Computed values

[PBEsol] Na2FeBr4 (Cmmm, no. 65), magnetic ordering: UUD: total magnetic moment per atom = 0.19 μB per atom
[rMS-RPBEl] NbAl2Co (I4/mmm, no. 139), ferromagnetic (001) planes stacked antiferromagnetically: total magnetic moment per atom = 0.00 μB per atom
[r2SCAN+rVV10] FeOI (P2/c, no. 13): total magnetic moment per atom = 0.00 μB per atom
[rMS-RPBEl] MnBAsO (Pmc21), at 3 GPa: total magnetic moment per atom = 0.00 μB per atom
[HSE06] NiFe2TiO6 (R3): total magnetic moment per atom = 0.40 μB per atom
[LDA] Y6FeAs2 (P-62m): total magnetic moment per atom = 0.00 μB per atom
[PBEsol+SOC] CrH3 (Pm-3m, no. 221): total magnetic moment per atom = 0.56 μB per atom
[LDA] Ca2IrGaO6 (C2/m, no. 12): total magnetic moment per atom = 0.00 μB per atom
[LDA] RhCo7 (Fm-3m, no. 225): total magnetic moment per atom = 1.25 μB per atom
[AM05] NbMoRuCo (F-43m, no. 216), ε = +2.4% along [111], all other strain components zero: total magnetic moment per atom = 0.19 μB per atom
[LDA (VWN)] MnPt2Ni5 (Cmmm, no. 65), at the lattice parameters of MnFe2Ni5: total magnetic moment per atom = 0.58 μB per atom
[LDA] Mo2Ag2NiAl3 (P4mm, no. 99): total magnetic moment per atom = 0.07 μB per atom